Computed values

With r2SCAN, we obtain for interfacial Cu replacing Ni in the CSL-matched NiAl(110)/AlN(000-1) interface with N-terminated wurtzite AlN (solute at the most compressed of the Ni sites, 0.93 nm² of interface per solute, matching 8:11 surface unit cells, rotated 12.4°, AlN at 3.7% and -2.7% strain) (remark: not checked against measurements; an idealized interface, with no sites tried inside the AlN) a solute segregation energy, referenced to a substitutional site in bulk NiAl (negative values favour segregation) of -0.33 eV.
Calculations on interstitial O near the amorphous-SiO2-on-amorphous-InGaZnO4 interface (model 2) (1.9 Å inside a-SiO2 from interface 2, coordinated by 1 O (q = +1) or by 1 In and 1 Si (q = -2)) with TASK (remark: one site in one model; a metastable level in HSE06; includes a wider rearrangement of the stack; the defect moves or rebonds away from this site; not converged with the cell's size; the same calculation in HSE06 missed its lab check) yield a (0/-1) charge transition level above the VBM of amorphous InGaZnO4 of 1.09 eV.
Calculations on (0001)-oriented wurtzite Al0.67Sc0.33N between short-circuited titanium-terminated TiN(111) electrodes (8 cation planes thick, ordered alloy with zigzag chains of the minority cation, rock-salt TiN strained to the film, abrupt single-domain model, W replacing the metal in the electrode's first plane at the top interface, P pointing away from the top interface) with HSE06 band edges on the r²SCAN+rVV10 line-up (remark: this method missed its lab check; the electrode is strained by up to 5.6%; an electrode reconstructed) yield an electron Schottky barrier height with polarization pointing away from the interface of 1.08 eV, an n-type SBH (polarization into the interface) of 2.06 eV, a hole barrier height for polarization directed away from the interface of 3.23 eV and a p-type SBH (polarization into the interface) of 2.25 eV.
Calculations on an O atom (bonded to 1 In and 2 Ga; to 1 In and 3 Ga without the defect; 2.81 Å from the defect) at interstitial H (charge -1; as a hydroxyl; nearest metals In at 2.6 Å, Ga at 2.8 Å, In at 2.9 Å, Ga at 3.0 Å and In at 3.1 Å) in amorphous In-Ga-Zn oxide (In:Ga:Zn = 2:3:1) with r2SCAN (remark: such values missed their lab check; a learned potential made the glass; metals trap two of the electrons, and in HSE06 such forms are almost never as stable as charge +1; includes a lasting rearrangement of the glass) yield a ¹⁷O quadrupolar coupling constant C_Q of 5.38 MHz and an asymmetry ηQ of the quadrupole coupling tensor of 0.12.
With r2SCAN, we obtain for selenium-doped GaP (F-43m) with a dopant concentration of 3.9×10²⁰ atoms/cm³ (1.56% of the phosphorus replaced) (regularly spaced neutral dopants, constrained to the pristine r2SCAN cell, no SO coupling) (remark: not checked against measurements; the sampled k-points may miss some valleys) a height of the Fermi level above the conduction band bottom in the undoped crystal with the same free-electron density and a uniform neutralising background of 0.141 eV.
Calculations on the band of the bend of OH bonded to Si (mixed with the Si-O stretch of OH bonded to Si; motion of the slab's own bonds; 2 modes per cell) at the reacting site before the step O-H* + SiMe3(NC4H8) → O-SiMe2(NC4H8)* + CH4 on α-cristobalite SiO2(101) slab bearing 4.9 single silanols (≡Si-OH) per square nanometer of surface (cell covering 1.6 square nanometres) with PBEsol (remark: such values missed their lab check in r2SCAN+rVV10) yield an intensity-weighted mean harmonic frequency of 991 cm⁻¹.
Calculations on the reaction Al(EtCp)(CH3)2* → Al(EtCp)(CH3)* + CH3* on Al/Ru-terminated RuAl(110) with RPBE//rev-vdW-DF2 (remark: an adsorbate's ring lies on the surface, and has nearly left its metal; the top lies below the separated reactants or products) yield a forward barrier Ea,fwd, referenced to the adsorbed reactant of -0.11 eV.
Calculations on an ordered monolayer of the carboxylic acid C7H5F9O2 (R-COOH → RCOO* + H*, R = 1H,1H,2H,2H-perfluorohexyl, H* on a surface anion) on uncoated rutile-phase SnO2(110) (2.33 molecules/nm², 1 per cell) with rev-vdW-DF2 (remark: not checked against measurements; sensitive to the slab's thickness) yield a ΔE_rxn per molecule (vs uncoated surface + gas, negative if favourable) of -2.98 eV and a monolayer formation energy per unit area from the uncoated surface and the gas (negative if favourable) of -6.9 eV/nm².
Calculations on rock salt ZnO with Ga on 4.17% of the cation sites and compensating vacancies on 2.08% of the cation sites (stress-free, one quasi-random Zn45Ga2O48 cell) with PBEsol (remark: the same calculation in r2SCAN+rVV10 missed its lab check) yield an energy above the wurtzite phase of 194.4 meV per formula unit.
With RPBE, we obtain for tetragonal diplatinum silicide (Pt2Si) [I4/mmm] ((011)[100] shear loading, all other σij = 0) (remark: not checked against measurements; the crystal gives way abruptly) an engineering shear strain γ at the ideal shear strength of 7.9 %.
With DD-PBE0 on HSE06 geometries, we obtain for an O–N defect pair (OAs–NAs) in ZB gallium(III) arsenide (charge 0, spin 1/2, about Cs symmetry, nucleus: O with 3 Ga at 1.99 to 2.00 Å, part of the defect, 3.26 Å from the atom with the most spin) (remark: this charge is never the stable one) an isotropic hyperfine parameter a for ¹⁷O of -55.7 MHz, a ¹⁷O dipolar hyperfine coupling T (A∥ = a_iso + 2T) of -4.24 MHz, a ¹⁷O quadrupolar coupling constant CQ of 6.97 MHz and a N↑ − N↓ in the atom's Voronoi cell of 0.054 electrons.
With r2SCAN, we obtain for interstitial O (O(i)) in diamond-cubic germanium [Fd-3m] (lowest-energy state along the hop path) (remark: this method missed its lab check) a lowest eigenvalue of the elastic dipole tensor in charge state 0 (positive for lattice expansion) of 2.5 eV, a P2 (q = 0), elastic dipole tensor eigenvalue with P1 ≤ P2 ≤ P3 (positive for expansion) of 2.6 eV and a largest principal value of the elastic dipole tensor in charge state 0 (positive for lattice expansion) of 13.5 eV.
Calculations on a Nb–Ca defect pair (NbHf–CaHf) in baddeleyite-type hafnia (charge -2, spin 1/2, about C1 symmetry, nucleus: Nb with 7 O at 1.95 to 2.27 Å, part of the defect and with the most spin) with r²SCAN on HSE06 geometries (remark: not checked against measurements) yield a ⁹³Nb quadrupolar coupling constant (CQ) of -103 MHz.
Calculations on an individual Zn adatom at the Cu(111) B-step with triangular microfacets with transition-state theory on RPBE with r²SCAN+rVV10's prefactor (remark: the same calculation in r2SCAN+rVV10 missed its lab check on barriers) yield a k_hop,down per path (T = 25 °C) of 7.1e+09 s⁻¹, a k_hop,down per path (T = 100 °C) of 2.2e+10 s⁻¹ and a k_hop,down per path (T = 250 °C) of 8.2e+10 s⁻¹.
With RPBE//rev-vdW-DF2, we obtain for the reaction SiIN(CH3)2* → SiN(CH3)2* + I* on Si/Ti-terminated Ti5Si3(0001) (remark: the program warned about an electronic state) a forward barrier Ea,fwd, referenced to the adsorbed reactant of 0.87 eV.
With r2SCAN, we obtain for an In atom (neighbours O at 2.07, 2.08, 2.15 and 2.26 Å; nearest metal Ga at 2.93 Å; 2.93 Å from the defect) at an O vacancy holding one H (charge 0; as H on metal; the missing O was bonded to 4 In; nearest metals In at 2.1 Å, In at 2.1 Å, In at 2.1 Å, In at 2.6 Å and In at 2.9 Å) in In-Ga-Zn oxide (amorphous, 3:2:1 metal atomic ratio) (remark: not checked against measurements; a learned potential made the glass; it may ionize in a larger cell; this method's Ga and In couplings were 30 to 70% too small in two measured radicals; the isotropic part lacks core polarization; this form is never the stable one in HSE06) a ¹¹⁵In isotropic hyperfine coupling constant of 1919 MHz, a ¹¹⁵In hyperfine interaction along the principal axis of weakest coupling of 1841 MHz, a middle eigenvalue of the In-115 hyperfine matrix (ordered by magnitude) of 1846 MHz and a principal hyperfine parameter Aii of ¹¹⁵In (largest in magnitude) of 2071 MHz.
With rev-vdW-DF2//r²SCAN+rVV10, we obtain for the ligand transfer F* + Ga(CH3)3 → CH3* + GaF(CH3)2, which hands CH3 to a top Ga atom (originally bonded to 5 F) on fivefold site of GaF3(01-12) (simulation cell with a 2.01 nm² cross-section parallel to the surface) (remark: not checked against measurements) an energy of the most stable bound state found, relative to the separated reactants of -2.35 eV and a reaction energy from the most strongly bound state found to the separated products of 2.40 eV.
Calculations on the surface reaction HCOOH(ads) → HCO(ads) + OH(ads) on CO-covered Ir(211) (9.1 CO per nm²) (1.09 nm² of surface per periodic cell) with harmonic transition-state theory on rev-vdW-DF2 (remark: this method missed its lab check on clean surfaces' barriers) yield a log10 of the rate constant of the forward reaction in s⁻¹ at 200 °C of 1.0, a log10 of the rate constant of the forward reaction in s⁻¹ at 300 °C of 3.1, a log10 of the rate constant of the forward reaction in s⁻¹ at 400 °C of 4.6, a log₁₀(k_−1/s⁻¹), reverse step, per site with θ = 1 for each reacting adsorbate, T = 300 °C of 6.9 and a decadic logarithm of the reactive sticking coefficient at 300 °C in the absence of blocking by the layer of -9.7.
Calculations on S bound to the Mo vacancy in cubic trimolybdenum silicide (Mo3Si) [Pm-3n] (relative to the vacancy-free host, S adjacent to 6 Mo and 3 Si, H2S as S source and H2 as by-product, pure Mo as reservoir for the removed Mo) with RPBE on rescaled r²SCAN geometries (remark: not checked against measurements) yield a dissolution energy neglecting zero-point vibrations of 2.39 eV and a solution energy including r2SCAN zero-point energy of 2.30 eV.
With rev-vdW-DF2, we obtain for MoO2I2 adsorbed on Mo(110) already carrying 7.1 CH3 adsorbates per square nanometre (1.12 nm² of surface per periodic cell) (remark: this method missed its lab check on clean surfaces; it may split as it lands) a ΔΔE_ads vs. clean surface (positive = weaker binding) of 2.96 eV.
With r²SCAN+rVV10, we obtain for a top In atom (originally bonded to 3 O and 3 F) carrying 2 CH3COO (the surface has 2 F fewer) on fluorinated (111) facet of bixbyite In2O3 carrying 3.4 F per square nanometre (simulation cell with a 1.78 nm² cross-section parallel to the surface) (remark: a state may be metastable) a Bader charge on In of 1.99 e, a sum of the Bader charges of the ligands of -1.37 e, an outward displacement of the In atom of -0.06 Å, a shortest bond distance from the In atom to the surface of 2.09 Å and a number of surface bonds retained by the In atom of 4.
Calculations on the band of the scissor of NH2 bonded to Si (6 modes per cell) at the reacting site before the step N-H* + HfBr4 → N-HfBr3* + HBr on β-Si3N4(0001) functionalized with NH2 at 6.0/nm² and NH at 6.0/nm² (cell covering 1.5 square nanometres) with PBEsol (remark: such values missed their lab check in r2SCAN+rVV10) yield an intensity-weighted mean harmonic frequency of 1447 cm⁻¹.
With LC-ωPBE-D3(BJ)/SMD//B3LYP-D4, we obtain for aqueous-phase scission of the silicon–oxygen bond in SiF3-OSiH3 (a molecular model for SiO2) by the OH⁻ ion (explicit solvation by 4 further H2O, 1 mol dm⁻³ etchant, by an associative mechanism) (remark: this method missed its lab check; the change with temperature is unreliable) a log10 of the pseudo-first-order Eyring rate constant per bond in s⁻¹ at 80 °C and 1 mol/L etchant of 3.3.
With r2SCAN, we obtain for interstitial hydrogen near the interface between amorphous HfO2 and the underlying amorphous Al2O3 (5.8 Å from interface 1 in a-HfO2, bonded to 1 O for q = +1 and to 3 Hf for q = -1) (remark: one site in one model; a metastable level in HSE06; the H stays a proton, with its electrons on the stack's own atoms; the same calculation in HSE06 missed its lab check) a (+1/0) charge transition level above the VBM of amorphous HfO2 of 4.03 eV.